Calculated properties

WMo2Al8 (C2/m) by DFT-PBEsol => lowest optical phonon frequency at Γ (imaginary shown as negative) 124.1 1/cm
InSbSn (P3m1), (11-20) surface plane, 10.7 Å film by DFT (LDA) => N(E) within ~0.2 eV of EF 0.441 states/eV per atom